{"formula": "HfIn2MgO6", "sg": "P-3m1", "case": "uniaxial strain ∥ [11-20]: +2.25%", "xc": "HSE06@PBE", "theoretical VBM–CBM gap [eV]": 2.98}
{"formula": "AlTi3C2 MAX phase", "xc": "LDA", "near-Fermi-level density of states (DOS, window half-width ≈ 0.4 eV) [states/eV per atom]": 0.336}
{"formula": "MgGeSn2O6", "sg": "R3", "xc": "LDA", "heat of formation [eV atom⁻¹]": -1.84}
{"formula": "Zn2Co6Sm3", "sg": "Im-3m", "xc": "PBE", "heat of formation [eV atom⁻¹]": -0.13}
{"formula": "Si3GeAs4SeO", "sg": "P1", "xc": "PBEsol", "conduction-band effective mass [m_0]": 0.55}
{"formula": "ordered In0.5Ga0.5Sb", "sg": "P3m1", "xc": "PBE", "lowest ω_opt(Γ) (< 0 if imaginary) [cm⁻¹]": 28.45}
{"formula": "VZr2HfS8", "sg": "P3m1", "xc": "vdW-DF-C09", "largest single-site spin moment (m_max) [Bohr magnetons]": 1.250}
{"formula": "NbBiLi2O6", "sg": "R-3", "xc": "vdW-DF", "heat of formation [eV atom⁻¹]": -1.99}
{"formula": "Al3Mn6ZrAs3", "sg": "P-6m2", "case": "biaxially strained by +1.5% in the (0001) plane", "xc": "PBEsol", "perpendicular strain ε⊥ along the (0001) normal [%]": -0.521}
{"formula": "YCI", "case": "sheet, +2.4% biaxial strain in its plane", "xc": "revPBE", "near-Fermi-level density of states (DOS, window half-width ≈ 0.2 eV) [states/eV per atom]": 0.300}
{"formula": "AlCuTi2", "sg": "Cmmm", "case": "P = 4 GPa", "xc": "revTPSS", "near-Fermi-level density of states (DOS, window half-width ≈ 0.2 eV) [states/eV per atom]": 1.005, "average Fermi velocity [10⁵ m/s]": 3.076}
{"formula": "Al6Cu2Ru", "sg": "I4/mmm", "case": "P = 3 GPa", "xc": "r²SCAN", "V/N [Å3/atom]": 15.7}
{"formula": "WTiO5", "sg": "Pm", "xc": "PBE", "theoretical lowest direct bandgap [eV]": 1.552}
{"formula": "H2CdGeO4", "sg": "Pm", "case": "under biaxial strain of -3% in the (001) plane, other dimensions fixed", "xc": "r²SCAN", "conduction-band effective mass [m_0]": 0.29}
{"formula": "Al2SrSi2", "sg": "P-3m1", "case": "uniaxial strain ∥ [0001]: +2%", "xc": "CHGNet 0.3.0 (machine-learned potential)", "lowest ω_opt(Γ) (< 0 if imaginary) [cm⁻¹]": 67.65}
{"formula": "CrLi8O6", "sg": "R-3", "xc": "PBEsol", "net magnetic moment μ [Bohr magnetons per atom]": 0.13}